{"compound": "β-Si3N4(0001) surface with 6.0 NH2 and 6.0 NH groups per nm²", "system": "C atom (in C9H24N3Zr; bonded to 3 H and C; one of 3 alike) of the adsorbed product of the step N-H* + Zr(NEtMe)4 → N-Zr(NEtMe)3* + HNEtMe, surface concentration Γ = 0.67 nm⁻²", "method": "HSE06 ΔSCF on r2SCAN+rVV10 geometries", "remark": "its lab check passed, but had no case like this; the product may have lower forms", "binding energy E_b of the carbon 1s level with respect to the vacuum level of the surface without adsorbates (calibrated to one measured line) [eV]": 288.87}
{"compound": "hydroxylated (1-102) surface of α-Al2O3 with OH coverages of 4.1 nm⁻² (terminal) and 4.1 nm⁻² (bridging)", "system": "C atom (bonded to 3 H and O) of intact adsorbed MeOH, surface concentration Γ = 0.82 nm⁻²", "method": "PBEsol ΔSCF on r2SCAN+rVV10 geometries", "binding energy E_b of the carbon 1s level with respect to the vacuum level of the surface without adsorbates (calibrated to one measured line) [eV]": 291.80}
{"compound": "(101) surface of α-cristobalite SiO2 with a single-silanol density of 4.9 nm⁻²", "system": "C atom (in C3H9O4Si; bonded to 2 H, O and C) of the adsorbed product of the step O-SiHMe(OEt)* + O3 → O-SiH(OEt)(OOOMe)* (earlier: SiHMe(OEt)2 binds at O-H and loses OEt as EtOH), surface concentration Γ = 0.61 nm⁻²", "method": "PBEsol ΔSCF on r2SCAN+rVV10 geometries", "remark": "its lab check passed, but had no case like this; the product may have lower forms", "binding energy E_b of the carbon 1s level with respect to the vacuum level of the surface without adsorbates (calibrated to one measured line) [eV]": 292.27}
{"compound": "bare (-111) surface of monoclinic HfO2", "system": "C atom (bonded to 3 H and C; one of 3 alike) of intact adsorbed dicobalt hexacarbonyl tert-butylacetylene, surface concentration Γ = 0.76 nm⁻²", "method": "r2SCAN ΔSCF on r2SCAN+rVV10 geometries", "remark": "its lab check passed, but had no case like this; at best metastable, as a reacted form is lower", "binding energy E_b of the carbon 1s level with respect to the vacuum level of the surface without adsorbates (calibrated to one measured line) [eV]": 289.49}
{"compound": "hydroxylated monoclinic ZrO2 (-111) facet with 4.5 μ-OH groups per nm²", "system": "C atom (bonded to 3 H and N; the higher in binding energy of 2 such) of intact adsorbed 1,3-dimethylimidazol-2-ylidene, surface concentration Γ = 0.75 nm⁻²", "method": "HSE06 ΔSCF on r2SCAN+rVV10 geometries", "remark": "its lab check passed, but had no case like this; a bond of the surface opens", "binding energy E_b of the carbon 1s level with respect to the vacuum level of the surface without adsorbates (calibrated to one measured line) [eV]": 291.47}